DFT results

[HSE06 hybrid DFT] vysotskite (PdS) (P42/m): formation energy from the elements = -0.53 eV per atom [observed: formation enthalpy = -0.389 eV/atom]